| formula | system | theory | remark | result |
|---|---|---|---|---|
| anatase (titanium dioxide) | tantalum in an interstitial position (Taᵢ), atoms exchanged with reservoirs of the pure elements | HSE06 | a lower state may be missing; a hybrid suits this metal reservoir poorly; not checked against measurements | formation energy in the +4 charge state with the Fermi level at the valence band maximum -13.44 eV; formation energy in the +3 charge state with the Fermi level at the valence band maximum -9.80 eV |
| wurtzite AlN with Zn on 16.7% of the cation sites and Hf on 16.7% of the cation sites | (0001) film at +1% biaxial strain, one quasi-random Al32Zn8Hf8N48 cell | r2SCAN | not checked against measurements | longitudinal acoustic velocity along c (open circuit) 7.39 km/s |